Relaxed structures from a DFT study of these cases:
- a 2-atom In cluster on bare RuO2(110)
- a single In adatom on bare RuO2(110)
- a 3-atom In cluster on bare RuO2(110)
- a 4-atom In cluster on bare RuO2(110)
- a 5-atom In cluster on bare RuO2(110)
- a 6-atom In cluster on bare RuO2(110)

They can include metastable forms and reference structures, such as a clean host or a free molecule. Learned potentials proposed many of the starting structures, and made any amorphous part.

A slab (In4O72Ru36, net moment 8.8 μB), relaxed in r2SCAN+rVV10 with the first 36 atoms held:
112
Lattice="11.253 0 0 -4.1649 10.4539 0 0 0 27.3" pbc="T T F"
O 0 0 2
O 8.684 1.742 2
O 6.114 3.484 2
O 3.544 5.227 2
O 0.975 6.969 2
O -1.595 8.711 2
O 2.367 0.725 3.229
Ru 4.342 0.871 3.229
Ru 9.968 0.871 3.229
O 6.316 1.017 3.229
O -0.202 2.467 3.229
Ru 1.772 2.613 3.229
Ru 7.399 2.613 3.229
O 3.747 2.759 3.229
O 8.481 4.21 3.229
Ru -0.797 4.356 3.229
Ru 4.829 4.356 3.229
O 1.177 4.502 3.229
O 5.912 5.952 3.229
Ru 2.259 6.098 3.229
Ru 7.886 6.098 3.229
O -1.393 6.244 3.229
O 3.342 7.694 3.229
Ru -0.31 7.84 3.229
Ru 5.316 7.84 3.229
O 7.291 7.986 3.229
O 0.772 9.437 3.229
Ru -2.88 9.582 3.229
Ru 2.747 9.582 3.229
O 4.721 9.728 3.229
O 0 0 4.457
O 8.684 1.742 4.457
O 6.114 3.484 4.457
O 3.544 5.227 4.457
O 0.975 6.969 4.457
O -1.595 8.711 4.457
O 4.336 0.862 5.106
O 1.774 2.609 5.105
O -0.794 4.352 5.103
O 7.887 6.099 5.102
O 5.312 7.842 5.103
O 2.742 9.582 5.105
Ru 3.057 1.73 6.342
Ru 0.49 3.478 6.33
Ru -2.081 5.224 6.328
Ru 6.598 6.97 6.329
Ru 4.025 8.711 6.33
Ru 1.451 10.449 6.343
Ru 11.244 0 6.421
O 1.967 0.141 6.397
O 6.704 1.593 6.381
Ru 8.681 1.739 6.405
O -0.597 1.886 6.38
O 4.138 3.332 6.381
Ru 6.112 3.481 6.398
O 8.088 3.629 6.377
O 1.571 5.074 6.379
Ru 3.542 5.223 6.405
O 5.517 5.371 6.377
O -0.997 6.819 6.391
Ru 0.979 6.96 6.421
O 2.948 7.112 6.379
O 7.678 8.566 6.391
Ru -1.598 8.707 6.427
O 0.378 8.848 6.398
O 5.107 10.306 6.38
O 4.337 0.861 7.579
O 1.777 2.607 7.574
O -0.797 4.354 7.568
O 7.885 6.097 7.56
O 5.314 7.84 7.568
O 2.739 9.585 7.574
O 8.695 1.734 8.33
O 6.114 3.484 8.324
O 3.532 5.236 8.329
O -1.6 8.703 8.345
O 11.21 0.015 8.376
O 1.006 6.934 8.376
Ru 1.718 2.602 9.434
Ru -0.8 4.356 9.423
Ru 7.891 6.106 9.417
Ru 5.317 7.838 9.423
Ru 2.757 9.528 9.434
Ru 4.343 0.874 9.479
Ru 7.434 2.638 9.54
Ru 4.838 4.399 9.54
O 2.354 0.732 9.606
O 6.335 0.994 9.648
O -0.23 2.479 9.643
O 3.718 2.77 9.649
O 8.486 4.231 9.572
O 5.929 5.965 9.57
O -1.403 6.23 9.586
O 3.361 7.673 9.646
Ru -0.302 7.805 9.605
O 7.281 7.97 9.587
O 0.784 9.427 9.605
Ru -2.914 9.576 9.606
Ru 9.937 0.865 9.693
O 1.157 4.471 9.662
Ru 2.265 6.066 9.694
O 4.701 9.699 9.663
O 11.222 0.006 10.769
O 0.992 6.942 10.771
O 8.633 1.744 10.945
O 6.062 3.412 10.929
O 3.564 5.178 10.946
O -1.608 8.692 10.906
In -0.613 10.144 11.937
In 6.814 1.482 12.032
In 4.005 3.394 12.037
In 4.643 1.304 14.175

A slab (In4O72Ru36, net moment 4.2 μB), relaxed in RPBE with the first 36 atoms held:
112
Lattice="11.253 0 0 -4.1649 10.4539 0 0 0 27.3" pbc="T T F"
O 0 0 2
O 8.684 1.742 2
O 6.114 3.484 2
O 3.544 5.227 2
O 0.975 6.969 2
O -1.595 8.711 2
O 2.367 0.725 3.229
Ru 4.342 0.871 3.229
Ru 9.968 0.871 3.229
O 6.316 1.017 3.229
O -0.202 2.467 3.229
Ru 1.772 2.613 3.229
Ru 7.399 2.613 3.229
O 3.747 2.759 3.229
O 8.481 4.21 3.229
Ru -0.797 4.356 3.229
Ru 4.829 4.356 3.229
O 1.177 4.502 3.229
O 5.912 5.952 3.229
Ru 2.259 6.098 3.229
Ru 7.886 6.098 3.229
O -1.393 6.244 3.229
O 3.342 7.694 3.229
Ru -0.31 7.84 3.229
Ru 5.316 7.84 3.229
O 7.291 7.986 3.229
O 0.772 9.437 3.229
Ru -2.88 9.582 3.229
Ru 2.747 9.582 3.229
O 4.721 9.728 3.229
O 0 0 4.457
O 8.684 1.742 4.457
O 6.114 3.484 4.457
O 3.544 5.227 4.457
O 0.975 6.969 4.457
O -1.595 8.711 4.457
O 4.342 0.871 5.144
O 1.78 2.617 5.148
O -0.794 4.356 5.145
O 7.89 6.104 5.146
O 5.315 7.843 5.145
O 2.748 9.591 5.148
Ru 5.623 0.005 6.407
O 1.971 0.141 6.448
O 6.709 1.607 6.448
Ru 3.064 1.74 6.407
O -0.594 1.885 6.438
O 4.149 3.343 6.448
Ru 0.498 3.48 6.392
O 8.088 3.627 6.435
O 1.575 5.085 6.443
Ru -2.078 5.228 6.39
O 5.516 5.371 6.435
Ru 6.601 6.973 6.39
O 2.946 7.115 6.438
Ru 4.024 8.719 6.392
O 0.377 8.852 6.448
O 5.116 10.314 6.443
Ru 0 0.004 6.482
Ru 8.686 1.742 6.458
Ru 6.117 3.489 6.473
Ru 3.543 5.228 6.458
O -0.992 6.831 6.455
Ru 0.979 6.97 6.483
O 7.688 8.575 6.455
Ru -1.593 8.715 6.473
O 7.881 6.091 7.649
O 4.33 0.854 7.665
O 1.785 2.593 7.659
O -0.792 4.357 7.651
O 5.316 7.845 7.651
O 2.723 9.587 7.659
O 8.689 1.738 8.413
O 3.539 5.23 8.413
O -1.583 8.729 8.443
O -0.007 0.024 8.468
O 6.129 3.507 8.451
O 1 6.971 8.468
Ru -0.803 4.37 9.547
Ru 7.888 6.101 9.549
Ru 5.331 7.84 9.546
Ru 4.344 0.875 9.627
Ru 1.717 2.614 9.613
Ru 2.768 9.531 9.612
O 6.313 0.995 9.737
Ru 7.43 2.618 9.735
O 3.728 2.747 9.737
O 8.501 4.234 9.721
Ru 4.822 4.386 9.735
O 1.156 4.483 9.736
O 5.927 5.98 9.721
O -1.412 6.238 9.695
O 7.293 7.966 9.695
O 4.712 9.702 9.737
O 2.37 0.745 9.78
Ru 9.92 0.889 9.787
O -0.228 2.503 9.785
Ru 2.294 6.06 9.787
O 3.385 7.683 9.784
Ru -0.303 7.83 9.753
O 0.79 9.447 9.78
Ru -2.892 9.585 9.754
O 6.11 3.478 10.858
O 0.983 6.941 10.852
O 7.059 10.451 10.852
O 8.623 1.703 11.145
O 3.53 5.157 11.145
O -1.611 8.689 11.109
In 7.025 0.618 12.168
In 3.111 3.271 12.168
In -0.664 10.085 12.375
In 4.808 1.559 14.293

A slab (In5O72Ru36, net moment 2.2 μB), relaxed in PBEsol with the first 36 atoms held:
113
Lattice="11.253 0 0 -4.1649 10.4539 0 0 0 27.3" pbc="T T F"
O 0 0 2
O 8.684 1.742 2
O 6.114 3.484 2
O 3.544 5.227 2
O 0.975 6.969 2
O -1.595 8.711 2
O 2.367 0.725 3.229
Ru 4.342 0.871 3.229
Ru 9.968 0.871 3.229
O 6.316 1.017 3.229
O -0.202 2.467 3.229
Ru 1.772 2.613 3.229
Ru 7.399 2.613 3.229
O 3.747 2.759 3.229
O 8.481 4.21 3.229
Ru -0.797 4.356 3.229
Ru 4.829 4.356 3.229
O 1.177 4.502 3.229
O 5.912 5.952 3.229
Ru 2.259 6.098 3.229
Ru 7.886 6.098 3.229
O -1.393 6.244 3.229
O 3.342 7.694 3.229
Ru -0.31 7.84 3.229
Ru 5.316 7.84 3.229
O 7.291 7.986 3.229
O 0.772 9.437 3.229
Ru -2.88 9.582 3.229
Ru 2.747 9.582 3.229
O 4.721 9.728 3.229
O 0 0 4.457
O 8.684 1.742 4.457
O 6.114 3.484 4.457
O 3.544 5.227 4.457
O 0.975 6.969 4.457
O -1.595 8.711 4.457
O 4.344 0.867 5.107
O 1.77 2.615 5.108
O -0.793 4.365 5.11
O 7.885 6.1 5.112
O 5.318 7.848 5.113
O 2.748 9.575 5.114
Ru 3.058 1.742 6.313
Ru 0.485 3.494 6.321
Ru -2.077 5.232 6.327
Ru 6.599 6.976 6.33
Ru 4.036 8.71 6.334
Ru 1.463 10.445 6.322
Ru 11.247 0.005 6.391
O 1.965 0.141 6.37
O 6.715 1.601 6.37
Ru 8.68 1.746 6.397
O -0.606 1.889 6.374
O 4.151 3.344 6.365
Ru 6.12 3.485 6.382
O 8.088 3.624 6.365
O 1.582 5.09 6.373
Ru 3.553 5.223 6.39
O 5.517 5.366 6.365
O -0.993 6.836 6.381
Ru 0.98 6.968 6.394
O 2.95 7.103 6.377
O 7.687 8.578 6.38
Ru -1.597 8.715 6.395
O 0.374 8.846 6.372
O 5.114 10.32 6.379
O 4.341 0.864 7.528
O 1.774 2.616 7.526
O -0.792 4.369 7.542
O 7.876 6.081 7.527
O 2.733 9.57 7.546
O 5.321 7.846 7.553
O 11.231 0.018 8.312
O 8.673 1.756 8.337
O 6.132 3.489 8.3
O 3.576 5.216 8.326
O 0.997 6.961 8.319
O -1.6 8.732 8.333
Ru 4.335 0.885 9.396
Ru 1.793 2.616 9.392
Ru 7.906 6.118 9.44
O 2.374 0.751 9.542
O 3.754 2.737 9.543
Ru -0.782 4.315 9.478
O 1.197 4.476 9.539
Ru -0.314 7.837 9.523
Ru 5.295 7.834 9.491
O 0.767 9.456 9.547
Ru -2.893 9.626 9.549
Ru 2.766 9.607 9.461
Ru 9.961 0.887 9.589
O 6.288 1.008 9.57
O -0.161 2.473 9.583
Ru 7.377 2.625 9.599
O 8.507 4.228 9.592
Ru 4.863 4.335 9.588
O 5.931 5.973 9.591
Ru 2.307 6.077 9.561
O -1.39 6.234 9.555
O 3.348 7.719 9.592
O 7.301 7.987 9.569
O 4.699 9.728 9.579
O 8.675 1.764 10.66
O 3.585 5.22 10.66
O -1.593 8.741 10.764
O 7.036 10.427 10.849
O 6.128 3.506 10.932
O 1.005 6.914 10.877
In 7.126 5.091 11.937
In -0.466 5.601 11.887
In 6.391 8.665 11.9
In 1.372 8.834 11.939
In -2.043 8.032 12.744

A slab (In5O72Ru36, net moment 3.4 μB), relaxed in PBEsol with the first 36 atoms held:
113
Lattice="11.253 0 0 -4.1649 10.4539 0 0 0 27.3" pbc="T T F"
O 0 0 2
O 8.684 1.742 2
O 6.114 3.484 2
O 3.544 5.227 2
O 0.975 6.969 2
O -1.595 8.711 2
O 2.367 0.725 3.229
Ru 4.342 0.871 3.229
Ru 9.968 0.871 3.229
O 6.316 1.017 3.229
O -0.202 2.467 3.229
Ru 1.772 2.613 3.229
Ru 7.399 2.613 3.229
O 3.747 2.759 3.229
O 8.481 4.21 3.229
Ru -0.797 4.356 3.229
Ru 4.829 4.356 3.229
O 1.177 4.502 3.229
O 5.912 5.952 3.229
Ru 2.259 6.098 3.229
Ru 7.886 6.098 3.229
O -1.393 6.244 3.229
O 3.342 7.694 3.229
Ru -0.31 7.84 3.229
Ru 5.316 7.84 3.229
O 7.291 7.986 3.229
O 0.772 9.437 3.229
Ru -2.88 9.582 3.229
Ru 2.747 9.582 3.229
O 4.721 9.728 3.229
O 0 0 4.457
O 8.684 1.742 4.457
O 6.114 3.484 4.457
O 3.544 5.227 4.457
O 0.975 6.969 4.457
O -1.595 8.711 4.457
O 4.34 0.877 5.114
O 1.776 2.619 5.115
O -0.791 4.356 5.114
O 7.883 6.084 5.108
O 5.308 7.828 5.106
O 2.735 9.574 5.108
Ru 5.62 0.004 6.323
Ru 3.062 1.753 6.34
Ru 0.496 3.494 6.34
Ru -2.076 5.221 6.323
Ru 6.597 6.959 6.311
O 7.682 8.568 6.347
Ru 4.024 8.704 6.311
O 5.117 10.307 6.347
Ru 0.001 0.001 6.355
O 1.971 0.146 6.373
O 6.724 1.597 6.375
Ru 8.696 1.731 6.403
O -0.593 1.884 6.373
O 4.152 3.348 6.38
Ru 6.123 3.475 6.403
O 8.094 3.609 6.391
O 1.574 5.096 6.38
Ru 3.544 5.226 6.404
O 5.514 5.354 6.386
O -1.004 6.837 6.375
Ru 0.963 6.973 6.403
O 2.933 7.104 6.386
Ru -1.61 8.718 6.403
O 0.358 8.855 6.391
O 4.341 0.872 7.543
O -0.796 4.355 7.543
O 7.873 6.085 7.527
O 5.303 7.82 7.526
O 2.739 9.566 7.527
O 1.783 2.63 7.556
O 7.07 10.427 8.239
O 8.7 1.683 8.347
O 6.123 3.433 8.331
O 3.526 5.2 8.337
O 0.923 6.958 8.331
O -1.656 8.705 8.347
Ru 7.833 6.063 9.395
Ru 5.275 7.779 9.393
Ru 2.734 9.52 9.395
Ru 4.325 0.786 9.477
O 6.318 0.933 9.545
Ru 1.736 2.559 9.49
O 3.731 2.692 9.536
Ru -0.87 4.308 9.477
O 1.121 4.462 9.536
O 5.88 5.906 9.543
O -1.471 6.214 9.545
O 3.311 7.648 9.543
O 7.215 7.923 9.539
O 4.69 9.634 9.539
O 2.341 0.7 9.617
Ru 10.001 0.75 9.552
O -0.215 2.433 9.617
Ru 7.409 2.547 9.561
O 8.44 4.189 9.562
Ru 4.812 4.296 9.551
Ru 2.211 6.06 9.551
Ru -0.375 7.825 9.561
O 0.768 9.39 9.562
Ru -3.004 9.568 9.552
O 8.735 1.664 10.73
O -1.687 8.73 10.73
O 6.1 3.378 10.805
O 3.473 5.121 10.769
O 0.881 6.917 10.805
O 0.006 0.008 10.993
In 4.884 2.029 11.894
In 0.078 5.287 11.894
In 2.516 3.71 12.081
In 10.427 1.931 12.237
In -2.065 10.4 12.237

A slab (In5O72Ru36, net moment 3.3 μB), relaxed in PBEsol with the first 36 atoms held:
113
Lattice="11.253 0 0 -4.1649 10.4539 0 0 0 27.3" pbc="T T F"
O 0 0 2
O 8.684 1.742 2
O 6.114 3.484 2
O 3.544 5.227 2
O 0.975 6.969 2
O -1.595 8.711 2
O 2.367 0.725 3.229
Ru 4.342 0.871 3.229
Ru 9.968 0.871 3.229
O 6.316 1.017 3.229
O -0.202 2.467 3.229
Ru 1.772 2.613 3.229
Ru 7.399 2.613 3.229
O 3.747 2.759 3.229
O 8.481 4.21 3.229
Ru -0.797 4.356 3.229
Ru 4.829 4.356 3.229
O 1.177 4.502 3.229
O 5.912 5.952 3.229
Ru 2.259 6.098 3.229
Ru 7.886 6.098 3.229
O -1.393 6.244 3.229
O 3.342 7.694 3.229
Ru -0.31 7.84 3.229
Ru 5.316 7.84 3.229
O 7.291 7.986 3.229
O 0.772 9.437 3.229
Ru -2.88 9.582 3.229
Ru 2.747 9.582 3.229
O 4.721 9.728 3.229
O 0 0 4.457
O 8.684 1.742 4.457
O 6.114 3.484 4.457
O 3.544 5.227 4.457
O 0.975 6.969 4.457
O -1.595 8.711 4.457
O 4.345 0.88 5.112
O 1.776 2.617 5.11
O -0.789 4.36 5.11
O 7.889 6.1 5.11
O 5.32 7.847 5.109
O 2.749 9.591 5.109
Ru 5.626 0.007 6.319
Ru 3.052 1.747 6.325
Ru 0.492 3.486 6.331
Ru -2.07 5.222 6.319
Ru 6.605 6.973 6.317
Ru 4.033 8.718 6.316
Ru 0.004 0.004 6.399
O 1.971 0.139 6.374
O 6.716 1.61 6.379
Ru 8.686 1.747 6.408
O -0.6 1.882 6.377
O 4.141 3.355 6.381
Ru 6.116 3.489 6.381
O 8.088 3.625 6.367
O 1.579 5.092 6.38
Ru 3.544 5.236 6.395
O 5.516 5.369 6.365
O -0.99 6.831 6.378
Ru 0.975 6.974 6.391
O 2.944 7.116 6.363
O 7.695 8.578 6.386
Ru -1.589 8.713 6.404
O 0.376 8.854 6.368
O 5.123 10.321 6.384
O 4.335 0.873 7.536
O 1.758 2.6 7.543
O -0.788 4.333 7.536
O 7.89 6.098 7.526
O 5.312 7.843 7.53
O 2.751 9.591 7.534
O 0.021 0.023 8.324
O 6.126 3.5 8.292
O 3.551 5.283 8.327
O 0.972 6.989 8.31
O -1.565 8.721 8.344
O 8.684 1.761 8.352
Ru 4.364 0.849 9.418
Ru 7.876 6.146 9.398
Ru 5.314 7.883 9.402
Ru 2.765 9.592 9.404
O 6.302 0.996 9.531
Ru 1.785 2.65 9.469
Ru 7.354 2.599 9.55
Ru -0.845 4.38 9.476
Ru 4.875 4.423 9.497
O 1.17 4.52 9.534
O 5.931 6.023 9.518
O 7.271 8 9.517
O 4.724 9.748 9.543
O 2.4 0.755 9.597
Ru 9.985 0.891 9.576
O -0.196 2.507 9.586
O 3.773 2.761 9.556
O 8.444 4.25 9.613
Ru 2.259 6.147 9.568
O -1.423 6.244 9.571
O 3.359 7.732 9.567
Ru -0.284 7.825 9.617
O 0.816 9.45 9.586
Ru -2.864 9.584 9.58
O -1.585 8.706 10.649
O 3.565 5.212 10.726
O 8.679 1.783 10.756
O 0.02 0.002 10.883
O 6.066 3.505 10.904
O 0.931 6.891 10.915
In 0.495 4.986 11.839
In 1.046 1.458 11.946
In 4.097 3.289 11.934
In 8.416 3.561 12.117
In 1.905 3.349 13.973

A slab (In5O72Ru36, net moment 3.5 μB), relaxed in PBEsol with the first 36 atoms held:
113
Lattice="11.253 0 0 -4.1649 10.4539 0 0 0 27.3" pbc="T T F"
O 0 0 2
O 8.684 1.742 2
O 6.114 3.484 2
O 3.544 5.227 2
O 0.975 6.969 2
O -1.595 8.711 2
O 2.367 0.725 3.229
Ru 4.342 0.871 3.229
Ru 9.968 0.871 3.229
O 6.316 1.017 3.229
O -0.202 2.467 3.229
Ru 1.772 2.613 3.229
Ru 7.399 2.613 3.229
O 3.747 2.759 3.229
O 8.481 4.21 3.229
Ru -0.797 4.356 3.229
Ru 4.829 4.356 3.229
O 1.177 4.502 3.229
O 5.912 5.952 3.229
Ru 2.259 6.098 3.229
Ru 7.886 6.098 3.229
O -1.393 6.244 3.229
O 3.342 7.694 3.229
Ru -0.31 7.84 3.229
Ru 5.316 7.84 3.229
O 7.291 7.986 3.229
O 0.772 9.437 3.229
Ru -2.88 9.582 3.229
Ru 2.747 9.582 3.229
O 4.721 9.728 3.229
O 0 0 4.457
O 8.684 1.742 4.457
O 6.114 3.484 4.457
O 3.544 5.227 4.457
O 0.975 6.969 4.457
O -1.595 8.711 4.457
O 4.335 0.868 5.108
O 1.758 2.605 5.111
O -0.797 4.36 5.111
O 7.896 6.106 5.112
O 5.322 7.844 5.108
O 2.746 9.579 5.109
Ru 5.626 0.001 6.314
Ru 3.043 1.743 6.317
O 4.137 3.343 6.349
Ru 0.485 3.489 6.334
Ru -2.072 5.238 6.333
Ru 6.617 6.981 6.319
Ru 4.035 8.712 6.318
Ru 11.247 0.01 6.401
O 1.964 0.141 6.387
O 6.705 1.612 6.357
Ru 8.672 1.752 6.395
O -0.614 1.89 6.386
Ru 6.106 3.497 6.367
O 8.084 3.635 6.377
O 1.589 5.087 6.383
Ru 3.558 5.22 6.405
O 5.524 5.376 6.356
O -0.981 6.837 6.381
Ru 0.987 6.966 6.401
O 2.955 7.099 6.388
O 7.693 8.586 6.38
Ru -1.59 8.714 6.409
O 0.379 8.846 6.384
O 5.115 10.324 6.372
O 4.339 0.869 7.528
O 1.759 2.622 7.539
O -0.776 4.38 7.545
O 7.915 6.137 7.539
O 5.321 7.842 7.532
O 2.75 9.588 7.528
O 11.232 0.008 8.33
O 8.64 1.721 8.324
O 6.076 3.497 8.263
O 3.601 5.172 8.348
O 1.003 6.936 8.329
O -1.597 8.699 8.344
Ru 4.346 0.837 9.395
Ru 5.306 7.839 9.403
Ru 2.738 9.565 9.401
O 2.39 0.711 9.542
Ru 9.919 0.863 9.548
O 6.285 0.967 9.524
O -0.194 2.464 9.538
Ru 1.848 2.595 9.472
Ru 7.301 2.602 9.512
Ru -0.809 4.332 9.476
Ru 7.857 6.1 9.461
O 3.357 7.703 9.528
O 0.785 9.419 9.521
O 4.695 9.704 9.546
O 8.46 4.216 9.552
O 1.196 4.458 9.594
O 5.932 5.98 9.594
Ru 2.32 6.066 9.564
O -1.393 6.228 9.562
Ru -0.29 7.821 9.555
O 7.255 8.008 9.561
Ru -2.89 9.602 9.557
O 3.779 2.699 9.653
Ru 4.914 4.314 9.655
O 8.61 1.796 10.725
O 3.6 5.203 10.657
O 0.016 0.063 10.825
O 1.019 6.939 10.843
O -1.598 8.716 10.78
O 6.232 3.501 10.975
In 0.48 1.906 11.806
In 0.182 5.375 11.925
In -2.563 7.204 11.917
In 8.192 3.715 11.968
In -0.836 3.571 13.987

A slab (In5O72Ru36, net moment 8.5 μB), relaxed in r2SCAN+rVV10 with the first 36 atoms held:
113
Lattice="11.253 0 0 -4.1649 10.4539 0 0 0 27.3" pbc="T T F"
O 0 0 2
O 8.684 1.742 2
O 6.114 3.484 2
O 3.544 5.227 2
O 0.975 6.969 2
O -1.595 8.711 2
O 2.367 0.725 3.229
Ru 4.342 0.871 3.229
Ru 9.968 0.871 3.229
O 6.316 1.017 3.229
O -0.202 2.467 3.229
Ru 1.772 2.613 3.229
Ru 7.399 2.613 3.229
O 3.747 2.759 3.229
O 8.481 4.21 3.229
Ru -0.797 4.356 3.229
Ru 4.829 4.356 3.229
O 1.177 4.502 3.229
O 5.912 5.952 3.229
Ru 2.259 6.098 3.229
Ru 7.886 6.098 3.229
O -1.393 6.244 3.229
O 3.342 7.694 3.229
Ru -0.31 7.84 3.229
Ru 5.316 7.84 3.229
O 7.291 7.986 3.229
O 0.772 9.437 3.229
Ru -2.88 9.582 3.229
Ru 2.747 9.582 3.229
O 4.721 9.728 3.229
O 0 0 4.457
O 8.684 1.742 4.457
O 6.114 3.484 4.457
O 3.544 5.227 4.457
O 0.975 6.969 4.457
O -1.595 8.711 4.457
O 4.338 0.874 5.107
O 1.772 2.613 5.109
O -0.793 4.353 5.107
O 7.882 6.081 5.102
O 5.308 7.828 5.099
O 2.732 9.572 5.102
Ru 5.618 0.003 6.335
Ru 3.059 1.747 6.35
Ru 0.492 3.488 6.35
Ru -2.076 5.22 6.335
Ru 6.596 6.954 6.321
Ru 4.019 8.701 6.321
O 1.971 0.148 6.385
O 6.717 1.586 6.384
Ru 8.692 1.728 6.419
O -0.591 1.885 6.386
O 4.144 3.336 6.386
Ru 6.119 3.472 6.425
O 8.097 3.617 6.403
O 1.566 5.084 6.386
Ru 3.54 5.22 6.419
O 5.516 5.359 6.394
O -1.012 6.827 6.384
Ru 0.961 6.969 6.425
O 2.938 7.108 6.395
O 7.673 8.556 6.357
Ru -1.611 8.714 6.419
O 0.364 8.86 6.403
O 5.109 10.295 6.358
Ru 7.085 10.448 6.378
O 4.344 0.879 7.57
O 1.776 2.619 7.581
O -0.791 4.36 7.57
O 7.873 6.079 7.56
O 5.301 7.818 7.553
O 2.734 9.563 7.56
O 7.066 10.421 8.279
O 8.707 1.675 8.364
O 6.117 3.439 8.356
O 3.524 5.197 8.351
O 0.931 6.955 8.356
O -1.665 8.708 8.364
Ru 7.84 6.058 9.417
Ru 5.272 7.774 9.401
Ru 2.727 9.525 9.417
Ru 4.303 0.786 9.477
Ru 1.731 2.553 9.482
Ru -0.861 4.288 9.477
Ru 9.986 0.76 9.598
O 6.317 0.94 9.582
Ru 7.409 2.549 9.604
O 3.729 2.7 9.587
O 8.444 4.169 9.603
Ru 4.815 4.311 9.595
O 1.129 4.463 9.587
O 5.878 5.9 9.595
Ru 2.223 6.068 9.595
O -1.463 6.216 9.582
O 3.306 7.644 9.596
Ru -0.374 7.826 9.604
O 7.216 7.93 9.604
O 0.749 9.387 9.602
Ru -2.989 9.557 9.598
O 4.697 9.637 9.603
O 2.326 0.686 9.652
O -0.223 2.414 9.651
O 8.72 1.634 10.851
O 6.103 3.411 10.883
O 3.492 5.149 10.872
O 0.911 6.932 10.883
O -1.708 8.704 10.851
O 7.086 10.451 11.047
In 5.023 1.951 11.918
In -0.048 5.389 11.918
In 2.521 3.719 12.077
In 10.227 1.687 12.452
In -2.217 10.124 12.452

A slab (In5O72Ru36, net moment 4.3 μB), relaxed in RPBE with the first 36 atoms held:
113
Lattice="11.253 0 0 -4.1649 10.4539 0 0 0 27.3" pbc="T T F"
O 0 0 2
O 8.684 1.742 2
O 6.114 3.484 2
O 3.544 5.227 2
O 0.975 6.969 2
O -1.595 8.711 2
O 2.367 0.725 3.229
Ru 4.342 0.871 3.229
Ru 9.968 0.871 3.229
O 6.316 1.017 3.229
O -0.202 2.467 3.229
Ru 1.772 2.613 3.229
Ru 7.399 2.613 3.229
O 3.747 2.759 3.229
O 8.481 4.21 3.229
Ru -0.797 4.356 3.229
Ru 4.829 4.356 3.229
O 1.177 4.502 3.229
O 5.912 5.952 3.229
Ru 2.259 6.098 3.229
Ru 7.886 6.098 3.229
O -1.393 6.244 3.229
O 3.342 7.694 3.229
Ru -0.31 7.84 3.229
Ru 5.316 7.84 3.229
O 7.291 7.986 3.229
O 0.772 9.437 3.229
Ru -2.88 9.582 3.229
Ru 2.747 9.582 3.229
O 4.721 9.728 3.229
O 0 0 4.457
O 8.684 1.742 4.457
O 6.114 3.484 4.457
O 3.544 5.227 4.457
O 0.975 6.969 4.457
O -1.595 8.711 4.457
O 4.352 0.878 5.15
O 1.777 2.62 5.146
O -0.795 4.367 5.15
O 7.884 6.083 5.147
O 5.307 7.826 5.143
O 2.733 9.575 5.147
Ru 0.001 0.001 6.408
Ru 5.622 0.006 6.41
O 1.977 0.148 6.42
Ru 3.071 1.747 6.398
O -0.593 1.891 6.42
Ru 0.487 3.499 6.398
Ru -2.074 5.224 6.41
Ru 6.598 6.959 6.388
O 7.68 8.564 6.41
Ru 4.024 8.705 6.388
O 5.114 10.304 6.411
O 6.727 1.596 6.464
Ru 8.7 1.731 6.484
O 4.152 3.344 6.457
Ru 6.125 3.476 6.488
O 8.098 3.613 6.472
O 1.57 5.095 6.457
Ru 3.544 5.226 6.48
O 5.519 5.358 6.459
O -1.006 6.839 6.464
Ru 0.963 6.976 6.488
O 2.936 7.109 6.46
Ru -1.612 8.722 6.484
O 0.359 8.86 6.472
O 1.772 2.612 7.639
O 5.309 7.829 7.648
O 4.343 0.875 7.677
O -0.795 4.358 7.677
O 7.88 6.094 7.656
O 2.746 9.575 7.656
O 7.08 10.442 8.328
O 8.738 1.685 8.48
O 6.13 3.45 8.472
O 3.537 5.215 8.452
O 0.936 6.971 8.472
O -1.668 8.741 8.48
Ru 1.76 2.595 9.533
Ru 5.294 7.807 9.541
Ru 4.32 0.827 9.648
Ru -0.83 4.319 9.649
Ru 7.857 6.086 9.556
Ru 2.747 9.552 9.556
O 6.32 0.964 9.735
Ru 7.434 2.56 9.731
O 3.725 2.742 9.733
O 8.464 4.202 9.747
Ru 4.825 4.335 9.732
O 1.169 4.475 9.733
O 5.903 5.926 9.722
Ru 2.242 6.087 9.732
O -1.443 6.228 9.735
O 3.321 7.677 9.721
Ru -0.372 7.853 9.731
O 7.229 7.953 9.746
O 0.772 9.418 9.747
O 4.713 9.659 9.745
O 2.342 0.745 9.771
Ru 10.085 0.755 9.751
O -0.174 2.451 9.772
Ru -3.03 9.648 9.751
O 8.782 1.651 10.972
O 6.1 3.394 11.01
O 0.896 6.923 11.01
O -1.716 8.769 10.972
O 3.544 5.227 11.07
O 7.087 10.452 11.322
In 4.859 2.098 12.229
In 0.153 5.29 12.23
In 9.958 1.437 12.847
In -2.358 9.774 12.849
In 3.145 4.636 13.099
